Calculated properties

amorphous SiO2 surface with 4.1 OH nm⁻², etch step (*O)SiF3 + HF(g) + HF(g) → *OH + HF(g) + SiF4(g) (HF breaking the last Si-O back bond, with a second HF as the proton's relay; once the site has reacted with 2 HF), at a site where one Si atom starts bonded to F at 1.57, F at 1.57, F at 1.57, O at 1.59 Å, 1.45 nm² cell by r²SCAN+rVV10 (remark: not checked against measurements; one patch of a glass that a learned potential made; one site of one small amorphous model; the surface is metastable, as it has a lower form) -> co-adsorption energy of both molecules before reaction (negative if bound) -1.40 eV, reaction energy (from the separated reactants to the separated products) -0.07 eV, reaction energy (from the separated reactants to the separated products, at the best site found) -0.13 eV, reaction energy (from the separated reactants to the adsorbed products, before desorption) -0.81 eV, desorption energy of both gaseous products 0.74 eV